DFT results

DFT (r2SCAN) gives the (21-30) hexagonal ZnTe surface (space group P63mc, No. 186) a surface energy of 0.28 J/m². When ZnTe (F-43m) is measured, the surface energy is 0.56 J/m² ((110) face, fracture energy, fracture experiments).